r²SCAN+D3(BJ)-ATM predicts that Zn5S2SeTe2 in R3m has an enthalpy of formation of -0.73 eV/atom.

PET-MAD-S 1.6 (machine-learned potential) gives NaIrS2 in R3m an enthalpy of formation of -0.85 eV/atom.

DFT (r2SCAN) gives Ba2CuZnGa2 in P-6m2 an enthalpy of formation of -0.29 eV/atom.

DFT-PBEsol gives Pd3MgIn2 in P-3m1 an enthalpy of formation of -0.63 eV/atom.

hybrid DFT (HSE06) gives ScPtPdIn in F-43m an enthalpy of formation of -1.10 eV/atom.

AM05 predicts that Cd3HgSb4As2P2 in Cm has an enthalpy of formation of 0.12 eV/atom.

DFT (LDA) gives TaWRu3Co3 in P4mm an enthalpy of formation of -0.15 eV/atom.

BLYP gives MgCaTe2 in P4/mmm an enthalpy of formation of -1.35 eV/atom.

AM05 gives Cd2HgZnS4 in P3m1 an enthalpy of formation of -0.50 eV/atom.

hybrid DFT (HSE06) predicts that TaV2C in Cmcm has an enthalpy of formation of -0.54 eV/atom.

DFT (r2SCAN) predicts that BaCuSi2 in R-3m has an enthalpy of formation of -0.29 eV/atom.

PET-OMat-S (machine-learned potential) predicts that SrLaAuSTe2 in Cmcm has an enthalpy of formation of -1.38 eV/atom.

DFT (r2SCAN) predicts that YLuSi2O7 in C2 has an enthalpy of formation of -3.50 eV/atom.

hybrid DFT (HSE06) gives Gd3CsNa2S6 in C2/m an enthalpy of formation of -1.94 eV/atom.

DFT (r2SCAN) predicts that Zr3In2Ga in P4/mmm has an enthalpy of formation of -0.49 eV/atom.

DFT (r2SCAN) predicts that Ta3Mo5 in Amm2 has an enthalpy of formation of -0.13 eV/atom.

DFT-PBEsol predicts that Ga7P3As3Sb in R3m has an enthalpy of formation of -0.29 eV/atom.

hybrid DFT (HSE06) gives RbIrTe2 in P-3m1 an enthalpy of formation of -0.70 eV/atom.

MS-PBEl gives Ag2ZnSiS4 in I-4 an enthalpy of formation of -0.43 eV/atom.

PET-MAD-S 1.6 (machine-learned potential) predicts that Li3Ag2HgAt6 in P31m has an enthalpy of formation of -0.72 eV/atom.

hybrid DFT (HSE06) gives Ag4Au4Se3S in Cm an enthalpy of formation of -0.14 eV/atom.

hybrid DFT (HSE06) predicts that TiMo2Cu in F-43m (remark: doubtful: it includes the strain energy of another functional's geometry) has an enthalpy of formation of 0.13 eV/atom.

DFT-PBEsol predicts that Ni4GaAs3 in P-6m2 has an enthalpy of formation of -0.34 eV/atom.

hybrid DFT (HSE06) gives Ga5PAsSb3 in R3m an enthalpy of formation of -0.28 eV/atom.

DFT (LDA) predicts that CuYGeS4 in I-4 has an enthalpy of formation of -0.98 eV/atom.

hybrid DFT (HSE06) predicts that Pd5Pt in P4/mmm (remark: doubtful: it relaxed to a cell whose proportions differ from the given one's by over 8%) has an enthalpy of formation of -0.01 eV/atom.

DFT-PBEsol gives Sc2O in I41/amd an enthalpy of formation of -2.09 eV/atom.

DFT-PBEsol gives Hf3Ni2Cu in P4/mmm an enthalpy of formation of -0.31 eV/atom.

hybrid DFT (HSE06) predicts that Sr3PbSe4 in Pmmm has an enthalpy of formation of -1.85 eV/atom.

DFT-PBEsol gives Pt3Mg2Cu in P-3m1 an enthalpy of formation of -0.38 eV/atom.

MS2 gives CdHgZn2S4 in P-42m (remark: doubtful: it includes the strain energy of another functional's geometry) an enthalpy of formation of -0.56 eV/atom.

MS0 predicts that Be4IrIn in F-43m has an enthalpy of formation of -0.27 eV/atom.